DFT results

Q: What does HSE06 give for TiRhPtZn in I-4m2, tetragonal (remark: doubtful: it includes the strain energy of another functional's geometry)?
A: The ΔH_f is -1.0 eV atom⁻¹.

Q: What does r²SCAN give for the (110) surface of Sc3PdO in Cmcm, orthorhombic (film 9.5 angstroms in thickness)?
A: The average nearest-neighbor distance is 2.285 Å, the film thickness (nucleus to nucleus) is 8.393 Å and the shortest interatomic distance is 2.112 Å.

Task: estimate the PBEsol result for TaCrMo4C4 in P2/m.
Answer: V/N 11 A^3/atom

Q: What does PBEsol+DMFT give for MnCu2Al Heusler alloy?
A: The largest lasting magnetic moment of any d shell in the paramagnetic regime is 3.254 μ_B and the largest equal-time local magnetic moment of any d shell is 3.443 μ_B.

Q: What does r2SCAN+D3(BJ)-ATM give for Sb substituting for Sn in HfSnS4 in C2/m (1 in 6)?
A: The substitution energy is 0.8 eV.

Task: estimate the r²SCAN result for a neutral V_In center in Cr6InSi in Pm-3, cubic (supercell of 32 atoms).
Answer: average outward relaxation of the first-neighbor shell around the defect -0.152 Å and maximum displacement of a host atom from its unrelaxed position 0.153 Å

Task: estimate the r2SCAN+SOC result for the (100) surface of TaPd8 in I4/mmm, tetragonal (film 16.5 angstroms in thickness).
Answer: work function 4.7 eV

Q: What does r²SCAN give for Ta substituting for Sc (next to 2 C and 1 N) in Sc4CNSe2 in P2/m (1 in 16)?
A: The substitution energy is 1.7 eV.

Task: estimate the r2SCAN+D3(BJ) result for the (100) surface of strontium peroxide (SrO2) in Cmcm, orthorhombic (film 10.3 angstroms in thickness).
Answer: VBM depth below vacuum 4.3 eV

Task: estimate the mBJ result for an As_Ge center (next to 1 Ge, 1 Si and 2 Sn) in Sn3Ge3Si4 in Cm, monoclinic (sublattice concentration 1/9).
Answer: calculated widest DOS gap near the Fermi level E_F 0.624 eV and calculated HOMO-LUMO energy gap ΔE_HL 0.000 eV

Task: estimate the r2SCAN+D4 result for a neutral Cs_i center in Cs3PS3 in R3m, rhombohedral (supercell of 56 atoms).
Answer: M_tot per cell 1 μ_B and maximum spin magnetic moment on a single atom 0.228 μ_B

Q: What does r²SCAN give for the (11-20) surface of Ga4AlP3As2 in R3m, rhombohedral (film 3.9 angstroms in thickness)?
A: The surface energy per unit area is 0.7 J m⁻².

Task: estimate the HISS result for Ba2InO3Cl in P4/nmm, tetragonal.
Answer: calculated energy gap 4.2 eV

Q: What does SOGGA give for an O_N center (next to 4 Hf and 2 Zr) in Hf2ZrTiN4 in P4/mmm, tetragonal (sublattice concentration 1/16) (remark: doubtful: it includes the strain energy of another functional's geometry)?
A: The substitution energy is -1.0 eV.

Task: estimate the HSEsol result for the (111) surface of Ca2Rh in Fm-3m, cubic (film 11.8 angstroms in thickness) (remark: doubtful: it includes the strain energy of another functional's geometry).
Answer: surface energy per unit area 0.6 J m⁻²

Task: estimate the MS1 result for a slab model of the (100) surface of MgLaY (thickness ≈ 8 Å, In substituted for the outermost Mg).
Answer: near-Fermi-level density of states (DOS, window half-width ≈ 0.2 eV) 1.690 states/eV per atom